| formula | space group | case | functional | remark | result |
|---|---|---|---|---|---|
| ZnPdPtHf | I-4m2 | - | DFT-PBEsol | - | density of electronic states g(E) within roughly 0.2 eV on either side of the Fermi level 0.331 states/eV per atom; mean carrier speed at the Fermi energy 2.598 10⁵ m/s; G_VRH 54.09 GPa; Young's modulus E in the Hill approximation 148.1 GPa; C11 209.9 GPa; C12 171.1 GPa |
| AlSc3 | Pm-3m | - | mBEEF | - | density of electronic states g(E) within roughly 0.2 eV on either side of the Fermi level 1.465 states/eV per atom; mean carrier speed at the Fermi energy 2.354 10⁵ m/s |
| RhCu2Al | P4mm | - | DFT-HSE06 | - | density of electronic states g(E) within roughly 0.2 eV on either side of the Fermi level 0.258 states/eV per atom; mean carrier speed at the Fermi energy 7.103 10⁵ m/s |
| AlZn3Sr2 | P-6m2 | - | DFT-PBEsol | - | density of electronic states g(E) within roughly 0.2 eV on either side of the Fermi level 0.687 states/eV per atom; G_VRH 23.53 GPa; Young's modulus E in the Hill approximation 59.24 GPa; C11 85.66 GPa; C12 28.60 GPa; C13 28.65 GPa |
| AlCuPt2 | Pmmm | - | LAK | - | density of electronic states g(E) within roughly 0.2 eV on either side of the Fermi level 0.222 states/eV per atom; mean carrier speed at the Fermi energy 9.025 10⁵ m/s |
| MgHf3C | Pm-3m | on the lattice of MgTi3C | HISS+SOC | - | density of electronic states g(E) within roughly 0.2 eV on either side of the Fermi level 0.276 states/eV per atom |
| Al4CuNiIr2 | Cmmm | - | HISS | - | density of electronic states g(E) within roughly 0.2 eV on either side of the Fermi level 0.178 states/eV per atom |
| tungsten digermanide (WGe2) | I4/mmm | (001) plane strained biaxially by -2% | DFT-HSE06 | - | density of electronic states g(E) within roughly 0.2 eV on either side of the Fermi level 0.143 states/eV per atom; energy relative to the unstrained structure 18.05 meV per atom; mean in-plane normal stress in the tension-positive convention -9.768 GPa |
| Zn2GaAl | C2/m | - | HISS | - | density of electronic states g(E) within roughly 0.2 eV on either side of the Fermi level 0.263 states/eV per atom; mean carrier speed at the Fermi energy 15.36 10⁵ m/s |
| GaIr2Hf | I4/mmm | (001) plane strained biaxially by -2.4% | DFT-HSE06 | - | density of electronic states g(E) within roughly 0.2 eV on either side of the Fermi level 0.206 states/eV per atom; mean carrier speed at the Fermi energy 10.25 10⁵ m/s; energy relative to the unstrained structure 20.67 meV per atom; mean in-plane normal stress in the tension-positive convention -8.966 GPa |
| ZrHfSe2Te2 | P2/m | - | DFT (LDA) | - | density of electronic states g(E) within roughly 0.2 eV on either side of the Fermi level 0.242 states/eV per atom |
| Cu2InBa | R3m | - | WC | - | density of electronic states g(E) within roughly 0.2 eV on either side of the Fermi level 0.581 states/eV per atom; mean carrier speed at the Fermi energy 4.691 10⁵ m/s |
| Al5CuW4 | P4/mmm | - | optB88-vdW | - | density of electronic states g(E) within roughly 0.2 eV on either side of the Fermi level 0.601 states/eV per atom |
| Au3LaGe | Cm | - | DFT-PBEsol | - | density of electronic states g(E) within roughly 0.2 eV on either side of the Fermi level 0.436 states/eV per atom; direction-averaged Drude plasma frequency 4.039 eV; ρ_0λ averaged over transport directions 18.68 10⁻¹⁶ Ω m² |
| SnGe | R-3m | -1% biaxial strain in the (0001) plane | DFT-HSE06 | - | density of electronic states g(E) within roughly 0.2 eV on either side of the Fermi level 0.102 states/eV per atom |
| Mn2Ni3Ag | P4/mmm | - | MS1 | - | density of electronic states g(E) within roughly 0.2 eV on either side of the Fermi level 0.374 states/eV per atom; spin polarization near the Fermi level -11.33 %; largest single-site spin moment (m_max) 3.656 μB |
| BiInCu | P6_3mc | - | DFT-PBEsol | - | density of electronic states g(E) within roughly 0.2 eV on either side of the Fermi level 0.457 states/eV per atom |
| Ru2SrSiP | I4mm | - | DFT-HSE06 | - | density of electronic states g(E) within roughly 0.2 eV on either side of the Fermi level 0.354 states/eV per atom |
| WC-type niobium nitride | - | 5 GPa | DFT (LDA) | - | density of electronic states g(E) within roughly 0.2 eV on either side of the Fermi level 0.128 states/eV per atom |
| InRhHf4 | P4/mmm | (001) plane strained biaxially by +2.4%, remaining dimensions unchanged | DFT-PBEsol | - | density of electronic states g(E) within roughly 0.2 eV on either side of the Fermi level 0.695 states/eV per atom; energy relative to the unstrained structure 19.89 meV per atom; mean in-plane normal stress in the tension-positive convention 6.387 GPa |
| MoNi6Al | P4/mmm | - | DFT-PBEsol | - | density of electronic states g(E) within roughly 0.2 eV on either side of the Fermi level 0.796 states/eV per atom; G_VRH 106.1 GPa; Young's modulus E in the Hill approximation 275.4 GPa; C11 327.5 GPa; C12 177.8 GPa; C13 179.6 GPa |
| gamma-CuTi | P4/nmm | (110) plane strained biaxially by +3%, remaining dimensions unchanged | DFT-HSE06 | - | density of electronic states g(E) within roughly 0.2 eV on either side of the Fermi level 0.483 states/eV per atom; mean carrier speed at the Fermi energy 4.547 10⁵ m/s; energy relative to the unstrained structure 25.06 meV per atom; mean in-plane normal stress in the tension-positive convention 8.690 GPa |
| ZrSi2CGe2 | Imm2 | (100) plane strained biaxially by +3% | AM05 | - | density of electronic states g(E) within roughly 0.2 eV on either side of the Fermi level 0.325 states/eV per atom |
| CuWTi2 | P4/mmm | - | DFT-r2SCAN | - | density of electronic states g(E) within roughly 0.2 eV on either side of the Fermi level 0.946 states/eV per atom; mean carrier speed at the Fermi energy 3.417 10⁵ m/s; direction-averaged Drude plasma frequency 4.724 eV; basal-plane Drude plasma energy ħω_p 4.904 eV; c-axis Drude plasma frequency 4.340 eV; ρ_0λ averaged over transport directions 8.508 10⁻¹⁶ Ω m² |
| CuCd5 | P-3m1 | - | optB88-vdW | - | density of electronic states g(E) within roughly 0.2 eV on either side of the Fermi level 0.315 states/eV per atom |
| WHfMoO6 | P312 | - | PBEsol+SOC | doubtful | density of electronic states g(E) within roughly 0.2 eV on either side of the Fermi level 0.648 states/eV per atom; largest single-site spin moment (m_max) 0.086 μB; maximum magnitude of the site-projected orbital moment 0.003 μB |
| PdZr3 | Pm-3n | - | DFT-r2SCAN | - | density of electronic states g(E) within roughly 0.2 eV on either side of the Fermi level 1.162 states/eV per atom |
| CoFe2Ge | P4/mmm | (100) plane strained biaxially by -1% | DFT-HSE06 | - | density of electronic states g(E) within roughly 0.2 eV on either side of the Fermi level 0.265 states/eV per atom; spin polarization near the Fermi level -13.27 %; largest single-site spin moment (m_max) 3.210 μB; energy relative to the unstrained structure 1.576 meV per atom; mean in-plane normal stress in the tension-positive convention -2.078 GPa |
| InMg2 | Immm | - | DFT-r2SCAN | - | density of electronic states g(E) within roughly 0.2 eV on either side of the Fermi level 0.335 states/eV per atom; mean carrier speed at the Fermi energy 11.03 10⁵ m/s; G_VRH 18.54 GPa; Young's modulus E in the Hill approximation 48.94 GPa; direction-averaged Drude plasma frequency 8.049 eV; ρ_0λ averaged over transport directions 10.71 10⁻¹⁶ Ω m² |
| Hf3S2Se2Te2 | P3m1 | (0001) plane strained biaxially by -2.25%, remaining dimensions unchanged | DFT-r2SCAN | - | density of electronic states g(E) within roughly 0.2 eV on either side of the Fermi level 0.203 states/eV per atom |
| Zn2RuSc | I4/mmm | keeping the YRuZn2 lattice | revTPSS | - | density of electronic states g(E) within roughly 0.2 eV on either side of the Fermi level 0.453 states/eV per atom; mean carrier speed at the Fermi energy 5.434 10⁵ m/s |
| InTlS | Cmcm | - | DFT-HSE06 | - | density of electronic states g(E) within roughly 0.2 eV on either side of the Fermi level 0.104 states/eV per atom |